Simulation summary

Task: estimate the vdW-DF-cx result for a neutral Ge vacancy in beta-Ge3N4 in P6_3/m (28-atom cell).
Answer: total magnetization of the cell 4 Bohr magnetons and largest local magnetic moment (spin contribution) 0.722 Bohr magnetons

Task: estimate the GGA-PBEsol result for Bi substituting for Mg in MgCr2O4 in I41/amd (1 in 4) (remark: doubtful).
Answer: total magnetization of the cell 0.002 Bohr magnetons and largest local magnetic moment (spin contribution) 2.815 Bohr magnetons

Task: estimate the r2SCAN+rVV10 result for a neutral Mn vacancy in Y2Mn2O7 in Fd-3m (44-atom cell).
Answer: total magnetization of the cell 17 Bohr magnetons and largest local magnetic moment (spin contribution) 2.541 Bohr magnetons

Q: What does GGA-PBE give for Hf on the Y site in YLuF6 in P2/m (1 in 4)?
A: The total magnetization of the cell is 1 Bohr magnetons and the largest local magnetic moment (spin contribution) is 0.646 Bohr magnetons.

Q: What does PBE+D2 give for Sb on the Se site (site 5 of 7) in Mo4SSe7 in Pm (1 in 14) (remark: doubtful: the moment doesn't fit the electron count, so bands are partly filled on this k-mesh)?
A: The total magnetization of the cell is 0.873 Bohr magnetons and the largest local magnetic moment (spin contribution) is 0.088 Bohr magnetons.

Q: What does PBE+D3 give for a neutral P vacancy (site 2 of 2) in B4NP3 in Pmm2 (32-atom cell) (remark: doubtful)?
A: The total magnetization of the cell is 1 Bohr magnetons.

Q: What does PBE0 give for a neutral Cd vacancy (site 1 of 5) in Cd5HgS5Se in P3m1 (36-atom cell) (remark: doubtful)?
A: The total magnetization of the cell is 0.497 Bohr magnetons and the largest local magnetic moment (spin contribution) is 0.064 Bohr magnetons.

Task: estimate the SCAN result for N substituting for Ge in diamond-cubic Ge in Fd-3m (6.25% N) (remark: doubtful).
Answer: total magnetization of the cell 0.003 Bohr magnetons and largest local magnetic moment (spin contribution) 0.001 Bohr magnetons

Task: estimate the vdW-DF2 result for As on the S site (site 2 of 4) in HfSn3S8 in P2/m (12.5% As) (remark: doubtful).
Answer: total magnetization of the cell 0.000 Bohr magnetons and largest local magnetic moment (spin contribution) 0.000 Bohr magnetons

Task: estimate the r²SCAN result for Sb on the Si site in SiGe3C4 in P-43m (1 in 4) (remark: doubtful: the moment doesn't fit the electron count, so bands are partly filled on this k-mesh).
Answer: total magnetization of the cell 0.736 Bohr magnetons and largest local magnetic moment (spin contribution) 0.026 Bohr magnetons

Q: What does GGA-PBEsol give for Sb on the Ge site in LiGe2N3 in Cmc2_1 (1 in 12)?
A: The total magnetization of the cell is 0.926 Bohr magnetons and the largest local magnetic moment (spin contribution) is 0.165 Bohr magnetons.

Task: estimate the GGA-PBEsol result for S on the F site in Cs2NaYF6 in Fm-3m (16.7% S).
Answer: total magnetization of the cell 1 Bohr magnetons and largest local magnetic moment (spin contribution) 0.461 Bohr magnetons

Task: estimate the GGA-PBE result for Ti on the Nb site in rhombohedral perovskite KNbO3 (1 in 7).
Answer: total magnetization of the cell 0.996 Bohr magnetons and largest local magnetic moment (spin contribution) 0.078 Bohr magnetons

Q: What does GGA-PBEsol give for a neutral Hf vacancy (site 1 of 2) in Hf2TiVO8 in P1 (36-atom cell) (remark: doubtful: it relaxed to a cell whose proportions differ from the given one's by over 8%)?
A: The total magnetization of the cell is 1 Bohr magnetons and the largest local magnetic moment (spin contribution) is 0.567 Bohr magnetons.

Task: estimate the DFT-LDA result for a neutral P vacancy in In2PAs in R3m (28-atom cell) (remark: doubtful).
Answer: total magnetization of the cell 0.000 Bohr magnetons and largest local magnetic moment (spin contribution) 0.000 Bohr magnetons

Task: estimate the PBEsol+D3(BJ) result for N on the O site in beta-cristobalite SiO2 in I-42d (1 in 16).
Answer: total magnetization of the cell 1 Bohr magnetons and largest local magnetic moment (spin contribution) 0.285 Bohr magnetons